Computed values

Within RPBE//rev-vdW-DF2, the reaction Rh(EtCp)(cod)* → Rh(cyclo[CH2CH2CHCHCH2CHCHCH])(EtCp)* + H* on Rh(211) precovered with 11.2 H per nm² (1.78 nm² cell, cod: 1,5-cyclooctadiene) (remark: the barrier may be too high, as the path starts above the reactants' lowest state) is found to have an energy of the transition state relative to the gas-phase reactant of 2.47 eV and an energy of the transition state less that on the clean surface, both relative to the gas of 1.66 eV.
Within RPBE//rev-vdW-DF2, the reaction MoHCp(CO)3* → MoCp(CO)3* + H* on Mo(110) precovered with 11.4 O per nm² (1.75 nm² cell) (remark: the layer has a lower arrangement that the search missed) is found to have an energy of the transition state relative to the gas-phase reactant of 0.31 eV and an energy of the transition state less that on the clean surface, both relative to the gas of 3.19 eV.